Calculations on ScFe4Si2 (space group Pnnm) with DFT (r2SCAN) yield a states at the Fermi level per eV per atom of its element (Sc 3d) of 0.38, a states at the Fermi level per eV per atom of its element (Fe 3d) of 0.57 and a states at the Fermi level per eV per atom of its element (Si 3p) of 0.17.